Calculated properties

r²SCAN+rVV10 gives MgAg2P2S6 (space group No. 15) a closest P–S contact distance of 2.03 Å, a closest Ag–S contact distance of 2.47 Å and a closest Mg–S contact distance of 2.58 Å. r²SCAN+U gives NiBiSbO6 (space group No. 102) a closest Sb–O contact distance of 1.98 Å, a closest Ni–O contact distance of 2.05 Å and a closest Bi–O contact distance of 2.10 Å. r²SCAN+rVV10 predicts that GdAgSe2 (space group I41md) has a closest Gd–Se contact distance of 2.85 Å and a closest Ag–Se contact distance of 2.86 Å. r²SCAN+rVV10 predicts that Bi2OS2 (space group No. 12) has a closest Bi–O contact distance of 2.14 Å and a closest Bi–S contact distance of 2.54 Å. r2SCAN gives NbCuF6 (space group No. 225) a closest Nb–F contact distance of 1.92 Å and a closest Cu–F contact distance of 2.15 Å. r2SCAN gives K4B2O5 (space group No. 15) a closest B–O contact distance of 1.36 Å and a closest K–O contact distance of 2.63 Å. r²SCAN+rVV10 predicts that ordered BiSbTe1.5Se1.5 (space group No. 160) has a closest Bi–Se contact distance of 2.87 Å, a closest Sb–Te contact distance of 2.97 Å, a closest Bi–Te contact distance of 3.03 Å and a closest Sb–Se contact distance of 3.03 Å. r2SCAN predicts that SnAg4P10 (space group No. 160) has a shortest P–P bond length of 2.17 Å, a closest Ag–P contact distance of 2.45 Å and a closest Sn–P contact distance of 2.73 Å. r2SCAN gives NiSi2 (space group Fm-3m) a closest Ni–Si contact distance of 2.33 Å. r2SCAN predicts that AuCsF6 (space group No. 148) has a closest Au–F contact distance of 1.91 Å and a closest Cs–F contact distance of 3.11 Å. r2SCAN gives CsCl-type CuPd a closest Pd–Cu contact distance of 2.58 Å. r2SCAN gives ordered Ga0.5Al0.5N (space group No. 156) a closest Al–N contact distance of 1.89 Å and a closest Ga–N contact distance of 1.93 Å.